We ran the study of adsorption in BEEF-vdW (on RPBE's structures) on NbZr2Si2 (110) in P4/mbm, #127 (slab: large) and found that its BEEF-vdW ensemble spread of the H* binding energy is 0.07 eV.